DFT results

r²SCAN predicts that Co3B in I-4 has a net magnetization of 1.1 μB per atom. When Co3B (Pnma) is measured, the saturation moment per atom is 0.84 μB (printed per 3d atom).

r2SCAN+rVV10 gives La2CsPS2 in P-3m1 a net magnetization of 0.0 μB per atom.

HSEsol gives Bi2CaO6 in P-31m a net magnetization of 0.0 μB per atom.

r²SCAN predicts that Zn8Fe17Mg in P4/m has a net magnetization of 1.7 μB per atom.

r²SCAN gives Rh3ErSi2 in Imma (remark: 4f moments left out) a net magnetization of 0.0 μB per atom.

r2SCAN+rVV10 gives Y2K2Se3 in R-3m a net magnetization of 0.0 μB per atom.

r2SCAN+rVV10 gives Hf5Rb4O12 in P-3 a net magnetization of 0.0 μB per atom.

r²SCAN predicts that Al6Rh7Cr46 in I4/mmm (remark: the magnetic order is undecided) has a net magnetization of 0.1 μB per atom.

r²SCAN predicts that AuY3O6 in P-1 has a net magnetization of 0.0 μB per atom.

r2SCAN+U gives CuNa3F6 in R-3 (remark: the magnetic order is undecided) a net magnetization of 0.1 μB per atom.

HSE predicts that Be2SiCN4 in Pc has a net magnetization of 0.0 μB per atom.

r²SCAN predicts that HfCaTeO6 in Pna21 has a net magnetization of 0.0 μB per atom.

r²SCAN gives Sc6RuPd2 in P-62m a net magnetization of 0.0 μB per atom.

HSE predicts that Zn11Ni9Al2O22(OH)2 in C2/m (remark: the magnetic order is undecided) has a net magnetization of 0.1 μB per atom.

r²SCAN predicts that Hf2Tm2O7 in Ama2 (remark: 4f moments left out) has a net magnetization of 0.0 μB per atom.

r²SCAN gives Ba2S in P-3m1 a net magnetization of 0.0 μB per atom.

r²SCAN predicts that LiBiCl4 in P21/c has a net magnetization of 0.0 μB per atom.

r²SCAN predicts that Hf2InBiO8 in P2 has a net magnetization of 0.0 μB per atom.

r²SCAN gives V3O7 in C2/m (remark: the magnetic order is undecided) a net magnetization of 0.1 μB per atom.

r2SCAN+rVV10 gives Li2ZnSe2 in Pmm2 a net magnetization of 0.0 μB per atom.

r²SCAN predicts that Pd4Rh2Co3 in Cm has a net magnetization of 1.1 μB per atom.

r2SCAN+U gives YFeGe2O7 in C2/m a net magnetization of 0.0 μB per atom.

r²SCAN predicts that TaSc2N2 in P4/nmm has a net magnetization of 0.0 μB per atom.

r²SCAN predicts that BaSi2Se5 in I-42d has a net magnetization of 0.0 μB per atom.